First-principles data

ZrOSe [R-3m] by r2SCAN+rVV10 => ΔEf -2.6 eV atom⁻¹